Computed values

rVV10 predicts that rhombohedral PbBi2S4 (R-3m) has a lowest optical-branch frequency at the BZ center (negative for an imaginary mode) of 30.66 cm-1.
PET-OMat-S (machine-learned potential) gives rhombohedral PtAg2Cu3 (R3m) a lowest optical-branch frequency at the BZ center (negative for an imaginary mode) of 38.48 cm-1.
PET-OMAD-S (machine-learned potential) gives Ag3Cu4 (Cm) a lowest optical-branch frequency at the BZ center (negative for an imaginary mode) of 81.63 cm-1.
PET-OMat-S (machine-learned potential) predicts that Hf6FeNi (I4/mmm) has a lowest optical-branch frequency at the BZ center (negative for an imaginary mode) of 77.66 cm-1.
PBEsol gives rhombohedral Ir3Sn4 (R-3m) a lowest optical-branch frequency at the BZ center (negative for an imaginary mode) of 73.28 cm-1.
PET-OMat-S (machine-learned potential) predicts that Ni4S (P-421c) has a lowest optical-branch frequency at the BZ center (negative for an imaginary mode) of 87.78 cm-1.
PBEsol gives hexagonal Mg4Pt2GaSi (P-6m2) a lowest optical-branch frequency at the BZ center (negative for an imaginary mode) of 71.26 cm-1.
SevenNet-0 (machine-learned potential) predicts that orthorhombic Mg5Pt6Al (Immm) has a lowest optical-branch frequency at the BZ center (negative for an imaginary mode) of 56.60 cm-1.
PBEsol gives orthorhombic V3B3C (Cmcm) a lowest optical-branch frequency at the BZ center (negative for an imaginary mode) of 143.0 cm-1.
PET-MAD-S 1.6 (machine-learned potential) gives MgHg2SeTe2 (Cm) a lowest optical-branch frequency at the BZ center (negative for an imaginary mode) of 20.42 cm-1.
EAM (force field) predicts that tetragonal Pt5NiCu4 (P4/mmm) has a lowest optical-branch frequency at the BZ center (negative for an imaginary mode) of 39.52 cm-1.
MACE-MPA-0 (machine-learned potential) predicts that hexagonal CaZnGe (P-6m2) has a lowest optical-branch frequency at the BZ center (negative for an imaginary mode) of 50.30 cm-1.
SevenNet-l3i5 (machine-learned potential) gives orthorhombic Hf2N2Se (Immm) a lowest optical-branch frequency at the BZ center (negative for an imaginary mode) of 25.63 cm-1.
PBEsol predicts that orthorhombic CsPSSe2 (Immm) has a lowest optical-branch frequency at the BZ center (negative for an imaginary mode) of 27.43 cm-1.
PET-OMat-S (machine-learned potential) predicts that Sr2Ni4GeSi (P-3m1) has a lowest optical-branch frequency at the BZ center (negative for an imaginary mode) of 42.14 cm-1.
MACE-MPA-0 (machine-learned potential) gives rhombohedral ScIn2AlN4 (R3m) a lowest optical-branch frequency at the BZ center (negative for an imaginary mode) of 90.24 cm-1.
PET-OMat-S (machine-learned potential) gives HfIr5Al4 (P4/mmm) a lowest optical-branch frequency at the BZ center (negative for an imaginary mode) of 47.61 cm-1.
MACE-MPA-0 (machine-learned potential) predicts that rhombohedral MgNi2Cu3 (R-3m) has a lowest optical-branch frequency at the BZ center (negative for an imaginary mode) of 91.66 cm-1.
PBEsol predicts that trigonal SrCaAu2Ga2 (P-3m1) has a lowest optical-branch frequency at the BZ center (negative for an imaginary mode) of 57.38 cm-1.
rVV10 predicts that monoclinic PtSe4 (P21/c) has a lowest optical-branch frequency at the BZ center (negative for an imaginary mode) of 57.96 cm-1.
BLYP+D3(BJ) predicts that hexagonal LaFI2 (P63/mmc) has a lowest optical-branch frequency at the BZ center (negative for an imaginary mode) of 29.51 cm-1.
SevenNet-0 (machine-learned potential) gives tetragonal Mg5Pd4In4 (I4/m) a lowest optical-branch frequency at the BZ center (negative for an imaginary mode) of 31.41 cm-1.
PBEsol gives tetragonal In4GeS3 (I4/mmm) a lowest optical-branch frequency at the BZ center (negative for an imaginary mode) of 48.94 cm-1.
PET-OMAD-S (machine-learned potential) predicts that tetragonal MgY8S4 (I4/m) has a lowest optical-branch frequency at the BZ center (negative for an imaginary mode) of -265.0 cm-1.
PET-OMat-S (machine-learned potential) predicts that monoclinic TaNbNi2Al4 (Cm) has a lowest optical-branch frequency at the BZ center (negative for an imaginary mode) of 73.33 cm-1.
PET-OMat-S (machine-learned potential) gives orthorhombic CsRbTlSb (Imm2) a lowest optical-branch frequency at the BZ center (negative for an imaginary mode) of 17.43 cm-1.
PBEsol predicts that trigonal CaMg5As4 (P-3m1) has a lowest optical-branch frequency at the BZ center (negative for an imaginary mode) of 63.81 cm-1.
PET-OMat-S (machine-learned potential) predicts that cubic BaPtGa (P213) has a lowest optical-branch frequency at the BZ center (negative for an imaginary mode) of 38.02 cm-1.
SevenNet-l3i5 (machine-learned potential) predicts that trigonal Pb2SnSTe2 (P-3m1) has a lowest optical-branch frequency at the BZ center (negative for an imaginary mode) of 24.94 cm-1.
PBEsol gives monoclinic SrCaAg (C2/m) a lowest optical-branch frequency at the BZ center (negative for an imaginary mode) of 60.07 cm-1.
PET-MAD-S 1.6 (machine-learned potential) gives tetragonal Cd4SnSe5 (I4/mmm) a lowest optical-branch frequency at the BZ center (negative for an imaginary mode) of 32.80 cm-1.
PBEsol predicts that monoclinic Cs2SrPb2Se4 (C2/m) has a lowest optical-branch frequency at the BZ center (negative for an imaginary mode) of 27.32 cm-1.